When aluminum on the nickel site (Al_Ni) in Ta5Ni4P4 (space group P-1, triclinic) (1 in 8) is calculated with HSE, the substitution energy is 0.93 eV.
When YHfCu4 (space group P4/mmm) is calculated with r2SCAN+SOC, the density of states within about 0.2 eV of the Fermi level is 0.388 states/eV per atom.
We ran HSE on germanium on the silicon site (Ge_Si) in Mn2Ni3Si (space group P63/mmc, hexagonal) (1 in 6) and found that its density of states within about 0.4 eV of the Fermi level is 0.322 states/eV per atom, its spin polarisation near the Fermi level is 4.14 %, its net spin moment of the cell is 56.49 μB and its largest spin moment on one atom is 4.246 μB.
We ran HSE on Zr8Ga4B3C (space group R-3m, rhombohedral) and found that its calculated band gap is 0.00 eV.